Calculated properties

monoclinic Cu3AsSeS3 [Cm] by LDA => theoretical E_gap 0.00 eV
trigonal In3Ag2Co2Sb3 [P3m1], under an applied pressure of 4 GPa by HSE => theoretical E_gap 0.00 eV
trigonal NaLi2AcBi2 [P-3m1] by B1WC => theoretical E_gap 0.86 eV
IF5 [Cmc21], +3% biaxial strain in the (001) plane, other dimensions held by HSE06+D3 => theoretical E_gap 6.62 eV
MgCu2SiSe4 [Pmn21], +4.5% biaxial strain in the (010) plane by HSE => theoretical E_gap 1.75 eV
ε-TeI4, (001) in-plane biaxial strain of -2.4% by HSE06+D3 (remark: doubtful: the step to a band edge, which was taken from another method's bands, may not hold here) => theoretical E_gap 2.37 eV
trigonal FeNiTe [P-3m1] by HSE06+D3(BJ) => theoretical E_gap 0.00 eV
orthorhombic Fr8ZrSnTe8 [Amm2] by HSE => theoretical E_gap 2.18 eV
Ti2Co2SiGe [Pm], Pm order with 42% unlike pairs by HSE12s => theoretical E_gap 0.00 eV
orthorhombic MgLi2SiS4 [Ama2] by HSE => theoretical E_gap 0.88 eV
orthorhombic Au3AgIn3Sb2 [F222] by HSE => theoretical E_gap 0.00 eV
SrLaZn2Si2 [P-3m1], +0.75% biaxial strain in the (0001) plane by HSE => theoretical E_gap 0.00 eV
SnSbSe2 [P21/m] by MVS => theoretical E_gap 0.00 eV
hexagonal YPt2Sn [P63/mmc], uniaxially strained by +1.5% along [1-100] by r²SCAN => theoretical E_gap 0.00 eV
tetragonal BaLaFeNbO6 [I-4] by HSE => theoretical E_gap 0.00 eV
monoclinic C13H11Br2N2Sb [Cm], under an applied pressure of 8 GPa by LDA => theoretical E_gap 1.59 eV
monoclinic InSe [C2/m], uniaxially strained by +2% along [100] by r2SCAN+D3(BJ) (remark: doubtful: it relaxed to a cell whose proportions differ from the given one's by over 8%) => theoretical E_gap 1.06 eV [measured: unstrained InSe (phase not stated): band gap 1.2 eV (approximate)]
rhombohedral MoH3F3 [R3m] by evGW0@r2SCAN => theoretical E_gap 5.30 eV
triclinic CdHgGe2P3As [P1] by r²SCAN => theoretical E_gap 0.50 eV
3R-WS2, uniaxial ε_[1-100] = +1.5%, ε⊥ = 0 by GLLB-SC => theoretical E_gap 1.62 eV [measured: unstrained WS2 (3R, R3m): optical gap 2.07 eV]
hexagonal BaNiO3 [P63mc], (10-10) in-plane biaxial strain of +1% by r²SCAN => theoretical E_gap 1.57 eV
LiSeAsS [Cm], +1% biaxial strain in the (100) plane, other dimensions held by HSE => theoretical E_gap 0.94 eV
monoclinic PdNb2O6 [C2/m] by PBE0 (remark: doubtful: a missing or small moment may come from starting with too little spin, or none) => theoretical E_gap 2.73 eV
tetragonal Cu2CdCl4 [I-42m] by mTASK => theoretical E_gap 2.17 eV
Ta4Ga3Al [Pmm2], +1.5% uniaxial strain along [001], other dimensions held by HISS+SOC => theoretical E_gap 0.00 eV
HfSnSSe3 [Cm] by r2SCAN+rVV10 => theoretical E_gap 0.00 eV
anti-Ruddlesden–Popper Ca4Bi2O, uniaxially strained by +1% along [100] by HSE => theoretical E_gap 1.46 eV
tetragonal Li2MnCl4 [I-4], collinear up-up-down state by DD-r2SCANH => theoretical E_gap 7.95 eV
tetragonal In2WO6 [I-42m] by r2SCAN0 => theoretical E_gap 4.65 eV
rorisite (CaFCl) [P4/nmm], (001) in-plane biaxial strain of -2.4% by DD-r2SCANH => theoretical E_gap 9.36 eV
Sn5C3Ge2 [P3m1], +3.38% shear strain between [1-100] and [11-20] by WC => theoretical E_gap 0.00 eV
monoclinic KSbF4 [C2] by mBJ => theoretical E_gap 5.58 eV